DFT results

LAK ΔSCF on r²SCAN geometries gives a Ga atom (neighbours O at 1.81, 1.82, 1.85 and 1.91 Å; nearest metal Ga at 3.10 Å) in low-density non-crystalline InGaZnO4 (mass density 4.75 g/cm³) (defect-free, quenched sample 6) (remark: not checked against measurements; a learned potential made the glass) a core-level Ga 2p binding-energy shift (relative to its element's mean in the defect-free film) of -0.48 eV.
rev-vdW-DF2//r²SCAN+rVV10 predicts that the reaction [C4H9S]* + AlMe3 → Me* + [C4H9S]AlMe2 (AlMe3 = trimethylaluminium) at a full inhibitor layer of butanethiol (bound by BuSH → C4H9S* + ½ H2; 5.7 per nm²) on bare (0001) face of ruthenium (1.57 nm² cell) (remark: not checked against measurements) has a reaction energy (from the separated reactants to the adsorbed products) of 1.27 eV and a reaction energy (from the separated reactants to the separated products) of 2.01 eV.
a collision-limit estimate on PBE0-D3(BJ) predicts that the gas-phase reaction [Al(OH)3]2 → 2 Al(OH)3 (remark: not checked against measurements) has a log10 of an upper bound on the high-pressure rate constant in s⁻¹ (200 °C) of -8.4, a log10 of an upper bound on the high-pressure rate constant in s⁻¹ (300 °C) of -3.8 and a log10 of an upper bound on the high-pressure rate constant in s⁻¹ (400 °C) of -0.6.
transition-state theory with Eckart tunneling on ωB97M-V//ωB97X-D3(BJ) predicts that the gas-phase reaction Hf(MeCp)2(CH3)2 + HOSiH2OSiH2OH → Hf(OSiH2OSiH2OH)(MeCp)2(CH3) + CH4 (second reactant: a molecular model of a pair of neighbouring silanols; surface modeled: silica) (remark: not checked against measurements; a proton relay through the neighboring OH wasn't searched, and can be far lower; overstated, as the saddle lies below the reactants) has a log10 of the reaction probability per collision (100 °C, high-pressure limit) of -8.3, a log10 of the reaction probability per collision (200 °C, high-pressure limit) of -8.3, a log10 of the reaction probability per collision (300 °C, high-pressure limit) of -8.4 and a log10 of the reaction probability per collision (400 °C, high-pressure limit) of -8.4.
optB88-vdW//rev-vdW-DF2 gives adsorbed SiHCl3 on Si-terminated Mo5Si3(110) (remark: the same calculation in rev-vdW-DF2 missed its lab check on binding energies) a harmonic free energy of adsorption at 10 Pa (200 °C) of 0.70 eV, a harmonic free energy of adsorption at 10 Pa (300 °C) of 0.93 eV and a harmonic free energy of adsorption at 10 Pa (400 °C) of 1.16 eV.
scalar-relativistic r²SCAN predicts that an isolated pair of neutral Ti and Te atoms (lowest electronic state found) has a highest occupied orbital energy (0.6 Å apart) of -4.36 eV, a highest occupied orbital energy (0.7 Å apart) of -4.57 eV, a highest occupied orbital energy (0.8 Å apart) of -4.98 eV, a highest occupied orbital energy (0.9 Å apart) of -5.21 eV, a highest occupied orbital energy (1 Å apart) of -3.85 eV and a highest occupied orbital energy (1.1 Å apart) of -4.46 eV.
transition-state theory on r²SCAN+rVV10 predicts that the reaction [C4H9O3P]H* + MoO2Cl2 → [C4H9O3P]MoOCl2(OH)* at a full inhibitor layer of butylphosphonic acid (bound by BuPO3H2 → PC4H10O3* + ½ H2; 5.4 per nm²), less one molecule per cell, on bare (110) face of tungsten (1.48 nm² cell, gas at 10 Pa) (remark: not checked against measurements; from a constrained structure, not a true saddle; its electronic state is in doubt; the reference layer relaxed to a lower form; the top may be a constrained point on the way into the layer; with estimated vibrations) has a log10 of the reaction probability per collision (400 °C) of 0.0.
ωB97M-V//ωB97X-D3(BJ) gives the gas-phase dissociation GaCpMe⁺ → GaCp + CH3⁺ (remark: not checked against measurements) a dissociation energy at 0 K of 4.64 eV.